DFT results

[DFT-r2SCAN] NaLuGeO4 in Pnma: electrons per atom (filled shells, Ge 4p) = 1.0, band centre from the valence band top (filled shells, Ge 4p) = -3.52 eV, electrons per atom (filled shells, O 2p) = 5.0, band centre from the valence band top (filled shells, O 2p) = -1.84 eV